Computed values

* Br₃ClH₃I₂Li₃ (Cm): r²SCAN+D3(BJ)-ATM average high-frequency dielectric constant 2.810, zero-frequency electronic refractive index (directional average) 1.676
* Ca2AlVO6 (Fm-3m): PBEsol (remark: doubtful) average high-frequency dielectric constant 6.529, zero-frequency electronic refractive index (directional average) 2.555
* BaMoO₆SrZn (F-43m): LDA+U average high-frequency dielectric constant 5.068, zero-frequency electronic refractive index (directional average) 2.251, linear birefringence (e-ray index minus o-ray index) 0.000
* AcSeBr (P4/nmm): r2SCAN average high-frequency dielectric constant 4.717, zero-frequency electronic refractive index (directional average) 2.172, linear birefringence (e-ray index minus o-ray index) -0.123
* Ga₂In₃P₅ (Imm2): PBEsol (remark: doubtful) average high-frequency dielectric constant 11.23, directionally averaged lattice thermal conductivity κ_L at room temperature 34.48 W/(m K), average lattice thermal conductivity of the isotopically pure crystal at room temperature 35.19 W/(m K), zero-frequency electronic refractive index (directional average) 3.351
* CdCs₂S₂ (Ibam): r²SCAN+D3(BJ)-ATM average high-frequency dielectric constant 3.763, zero-frequency electronic refractive index (directional average) 1.940
* BeZn2CdTe4 (P-42m): AM05 average high-frequency dielectric constant 8.471, zero-frequency electronic refractive index (directional average) 2.910
* MoNbO₈V (Cm): PBEsol average high-frequency dielectric constant 6.138, zero-frequency electronic refractive index (directional average) 2.477
* O₁₂Pb₅Sn₃ (P1): r2SCAN (remark: doubtful) average high-frequency dielectric constant 6.283, zero-frequency electronic refractive index (directional average) 2.507
* Br₃Cs₂HgI (Immm): PBEsol average high-frequency dielectric constant 4.274, zero-frequency electronic refractive index (directional average) 2.067
* Ba2S3 (P-1): r2SCAN average high-frequency dielectric constant 5.585, zero-frequency electronic refractive index (directional average) 2.363
* AsBiOSr₄ (I4mm), using the Sr₄PBiO cell parameters: PBEsol (remark: doubtful) average high-frequency dielectric constant 8.921, zero-frequency electronic refractive index (directional average) 2.987
* GaInN₄Y₂ (R3m): PBEsol (remark: doubtful) average high-frequency dielectric constant 7.760, zero-frequency electronic refractive index (directional average) 2.786
* BaCa₂I₆ (P-31m): r2SCAN average high-frequency dielectric constant 3.354, zero-frequency electronic refractive index (directional average) 1.831, linear birefringence (e-ray index minus o-ray index) -0.017
* BrClFrK (P2/m): r²SCAN+D3(BJ) average high-frequency dielectric constant 2.485, zero-frequency electronic refractive index (directional average) 1.576
* cadmium cyanamide (CdCN₂) (R-3m), shear strain of +1.2% between the [11-20] and [1-100] directions: AK13 average high-frequency dielectric constant 3.887, zero-frequency electronic refractive index (directional average) 1.972
* Ba₂La₄O₃S₅ (Cm): PBEsol average high-frequency dielectric constant 5.054, zero-frequency electronic refractive index (directional average) 2.248
* clinocervantite (antimony tetroxide): r2SCAN average high-frequency dielectric constant 4.790, zero-frequency electronic refractive index (directional average) 2.189 [experiment: SbO2 (phase not stated): refractive index 2 (at 589 nm, 298 K)]
* Li2ZrGeN2O2 (Pmm2): r²SCAN+D3(BJ) average high-frequency dielectric constant 5.848, zero-frequency electronic refractive index (directional average) 2.418
* YTiNO2 (I212121): PBEsol average high-frequency dielectric constant 8.076, zero-frequency electronic refractive index (directional average) 2.842
* rhombohedral aluminum carbide: r²SCAN+D3(BJ)-ATM average high-frequency dielectric constant 7.238, zero-frequency electronic refractive index (directional average) 2.690, linear birefringence (e-ray index minus o-ray index) 0.201 [experiment: refractive index 2.7 (hexagonal, at 589 nm)]
* CaCdF₂H₂O₂ (Pm): r²SCAN+D3(BJ) average high-frequency dielectric constant 2.582, zero-frequency electronic refractive index (directional average) 1.607
* barium nickelate (BaNiO₃) (P6₃mc), +1% biaxial strain parallel to (0001): PBEsol (remark: doubtful) average high-frequency dielectric constant 6.239, zero-frequency electronic refractive index (directional average) 2.498
* Cd₂GaNaO₄ (I-42m): PBEsol+U (remark: doubtful) average high-frequency dielectric constant 4.657, zero-frequency electronic refractive index (directional average) 2.158
* BeCd₃S₂Se₂ (R3m), +1% biaxial strain parallel to (10-10): r2SCAN (remark: doubtful) average high-frequency dielectric constant 5.845, zero-frequency electronic refractive index (directional average) 2.418
* rubidium silicide (RbSi) (P-62m): PBEsol (remark: doubtful) average high-frequency dielectric constant 4.617, zero-frequency electronic refractive index (directional average) 2.149
* Cd₂MgPbSSe₂Te (P1): r2SCAN average high-frequency dielectric constant 6.575, zero-frequency electronic refractive index (directional average) 2.564
* CdS₃Se₂Zn₄ (R3m): r²SCAN+D3(BJ)-ATM average high-frequency dielectric constant 5.822, zero-frequency electronic refractive index (directional average) 2.413
* As₂CsF₈Rb (C2): r2SCAN average high-frequency dielectric constant 2.123, zero-frequency electronic refractive index (directional average) 1.457
* Cd₂Mg₂SeTe₃ (R3m): PBEsol (remark: doubtful) average high-frequency dielectric constant 6.865, zero-frequency electronic refractive index (directional average) 2.620
* BeMgTe₄Zn₂ (P-42m): PBEsol average high-frequency dielectric constant 7.758, zero-frequency electronic refractive index (directional average) 2.785, linear birefringence (e-ray index minus o-ray index) -0.001
* CaIn2S4 (Fd-3m): r2SCAN average high-frequency dielectric constant 5.417, zero-frequency electronic refractive index (directional average) 2.328, linear birefringence (e-ray index minus o-ray index) 0.000